First-principles data

[HSE06] As dangling bond (backed by one As, one Ga and one In) with added O near the interface of Al2O3 on As-terminated In0.5Ga0.5As(001), 0.9 Å into the In0.5Ga0.5As from interface 1, the upper As-terminated (001) face of In0.5Ga0.5As against Al2O3 (remark: one site in one model; a metastable level; a lower structure may be missing; the passivant also bonds to other atoms; the passivant doesn't stay bonded at the defect; the defect moves or rebonds away from this site; this method missed its lab check): (-1/-2) charge transition level above the VBM of In0.5Ga0.5As = 0.50 eV